Computed values

With hybrid DFT (HSE06), we obtain for Cs$_{2}$CoTeO$_{6}$ in P$\bar{3}$m1 (temperature: 300) a proportion of heat-carrying phonon scattering due to 4-phonon interactions at 300 K (Peierls-Boltzmann equation, HSE06 hybrid functional) of 15.8 % and a phonon MFP at 50% of cumulative κ$_{L}$ at 300 K from the HSE06 Boltzmann transport equation of 13.6 nm. With hybrid DFT (HSE06), we obtain for VSe in P6$_{3}$/mmc (temperature: 300) a proportion of heat-carrying phonon scattering due to 4-phonon interactions at 300 K (Peierls-Boltzmann equation, HSE06 hybrid functional) of 10.0 % and a phonon MFP at 50% of cumulative κ$_{L}$ at 300 K from the HSE06 Boltzmann transport equation of 25.4 nm. Calculations on Co$_{2}$FeAu$_{3}$O$_{6}$ in C2/m (temperature: 300) with hybrid DFT (HSE06) yield a proportion of heat-carrying phonon scattering due to 4-phonon interactions at 300 K (Peierls-Boltzmann equation, HSE06 hybrid functional) of 12.3 % and a phonon MFP at 50% of cumulative κ$_{L}$ at 300 K from the HSE06 Boltzmann transport equation of 80.1 nm. With hybrid DFT (HSE06), we obtain for Gd2SbO2 in Cmce (temperature: 300) a proportion of heat-carrying phonon scattering due to 4-phonon interactions at 300 K (Peierls-Boltzmann equation, HSE06 hybrid functional) of 7.1 % and a phonon MFP at 50% of cumulative κ$_{L}$ at 300 K from the HSE06 Boltzmann transport equation of 15.8 nm. With hybrid DFT (HSE06), we obtain for MnIr$_{2}$Se$_{4}$ in Fd$\bar{3}$m (temperature: 300) a proportion of heat-carrying phonon scattering due to 4-phonon interactions at 300 K (Peierls-Boltzmann equation, HSE06 hybrid functional) of 4.2 % and a phonon MFP at 50% of cumulative κ$_{L}$ at 300 K from the HSE06 Boltzmann transport equation of 234.1 nm. Calculations on FeAl$_{3}$O$_{6}$ in R3 (temperature: 300) with hybrid DFT (HSE06) yield a proportion of heat-carrying phonon scattering due to 4-phonon interactions at 300 K (Peierls-Boltzmann equation, HSE06 hybrid functional) of 2.8 % and a phonon MFP at 50% of cumulative κ$_{L}$ at 300 K from the HSE06 Boltzmann transport equation of 66.4 nm. With hybrid DFT (HSE06), we obtain for NiPtO$_{3}$ in R3c (temperature: 300) a proportion of heat-carrying phonon scattering due to 4-phonon interactions at 300 K (Peierls-Boltzmann equation, HSE06 hybrid functional) of 2.5 % and a phonon MFP at 50% of cumulative κ$_{L}$ at 300 K from the HSE06 Boltzmann transport equation of 235.0 nm. With hybrid DFT (HSE06), we obtain for MnAl$_{2}$O$_{4}$ spinel in Fd$\bar{3}$m (temperature: 300, grain: 20) a proportion of heat-carrying phonon scattering due to 4-phonon interactions at 300 K (Peierls-Boltzmann equation, HSE06 hybrid functional) of 2.7 % and a phonon MFP at 50% of cumulative κ$_{L}$ at 300 K from the HSE06 Boltzmann transport equation of 66.8 nm.